Calculated properties

Q: What does PBEsol give for trigonal TaCrAs₂ (P3̄m1)?
A: The B_0 is 137 GPa.

Task: estimate the PBEsol result for tetragonal ZnCs₂O₂ (I4/mmm).
Answer: B_0 26 GPa

Task: estimate the PBEsol result for Th2As2Se (P-3m1).
Answer: B_0 87 GPa

Task: estimate the PBEsol result for Mg2Hg4Se3S3 (P1) (remark: doubtful: it relaxed to a cell whose proportions differ from the given one's by over 8%).
Answer: B_0 54 GPa

Q: What does Stillinger-Weber (force field) give for orthorhombic Hg₃Se₂Te (Pmm2)?
A: The B_0 is 48 GPa.

Task: estimate the PBEsol result for InAl3Bi4 (Cm).
Answer: B_0 41 GPa

Task: estimate the PBEsol result for orthorhombic AlZrHf₂C₄ (Pmmm).
Answer: B_0 227 GPa

Task: estimate the PET-MAD-S 1.6 (machine-learned potential) result for rhombohedral Sn₃Mg₂S₃Se₂ (R3̄m).
Answer: B_0 60 GPa